DFT results

| crystal | symmetry | case | method | result |
|---|---|---|---|---|
| Bi3SbO6 | Pc, No. 7 | - | GGA-PBEsol | heat of formation -1.31 eV atom⁻¹ |
| osmium tetrachloride | Cmmm, No. 65 | vanadium dopant on an osmium site, 1 in 6 | r²SCAN+rVV10 | theoretical maximum bandgap in the neighbourhood of the Fermi energy 0.488 eV; theoretical energy gap between occupied and unoccupied states 0.488 eV |
| titanium tantalum nitride (TiTaN) | P3m1, No. 156 | phosphorus dopant on a nitrogen site, 1 in 9 | mBEEF | density of states within about 0.4 eV of the Fermi energy 0.325 states/eV per atom |
| Cu-Au compound Cu7Au | P-6m2, No. 187 | - | EAM (force field) | polycrystalline shear modulus in the Voigt-Reuss-Hill approximation 43.18 GPa; Young's modulus (Voigt–Reuss–Hill average) 119.6 GPa; maximum zone-centre vibrational frequency of the computational cell 243.6 1/cm; mixing energy relative to Cu and Au in the P63/mmc structure -41.33 meV atom⁻¹; Poisson's ratio from the Hill-averaged bulk and shear moduli 0.385; longitudinal wave speed c_L in a polycrystal 4.638 km/s |
| Ba-Au-Ni-Sn compound BaAuNiSn2 | P4/nmm, No. 129 | (100) slab, 4.7 Å film | GGA-PBEsol | γ_surf 0.73 J/m2 |
| B2 rhodium aluminide | - | rhenium dopant on an aluminum site, 1 in 16 | r²SCAN | density of states within about 0.4 eV of the Fermi energy 0.403 states/eV per atom; spin polarization near E_F 14.76 %; total spin magnetic moment of the cell 3.404 Bohr magnetons; maximum atom-resolved spin moment 1.755 Bohr magnetons |
| titanium vanadium silicide (TiVSi4) | C2/m, No. 12 | (001) slab, 14.2 Å film | GAM | density of states within about 0.2 eV of the Fermi energy 0.422 states/eV per atom |
| tungsten vanadium oxide (WVO4) | Pmn21, No. 31 | - | r²SCAN+rVV10 | density of states within about 0.4 eV of the Fermi energy 0.310 states/eV per atom; spin polarization near E_F 44.86 %; maximum atom-resolved spin moment 1.464 Bohr magnetons |
| Sn3TeO4Br2 | Amm2 | - | rVV10 | theoretical VBM–CBM gap 1.15 eV |
| lithium iron cobalt oxide (Li4Fe3CoO8) | C2/m, No. 12 | neutral vacancy on the oxygen sublattice (site 2 of 3), 32-atom cell | r²SCAN+rVV10 | density of states within about 0.4 eV of the Fermi energy 0.168 states/eV per atom; spin polarization near E_F -4.81 %; total spin magnetic moment of the cell 25.77 Bohr magnetons; maximum atom-resolved spin moment 3.817 Bohr magnetons |
| TiMo3S2Te6 | Pm, No. 6 | iron dopant on a molybdenum site (next to 2 S and 4 Te), 1 in 6 | LDA | density of states within about 0.4 eV of the Fermi energy 0.550 states/eV per atom; spin polarization near E_F 8.92 %; total spin magnetic moment of the cell 1.706 Bohr magnetons; maximum atom-resolved spin moment 1.904 Bohr magnetons |
| FeSi2 | Fm-3m | (110) surface, 7.6 Å film | LDA | density of states within about 0.2 eV of the Fermi energy 0.699 states/eV per atom |